Simulation summary

formula, symmetry, case, functional, remark, result
RbSnInBr2Cl4, C2, -, HSE06, doubtful, harmonic average of the effective mass of holes over crystal directions 3.755 m_e
ordered Si2.5Ge1.5C, R3m, at 2 GPa, HSE06, -, volume 16.2 Å^3/atom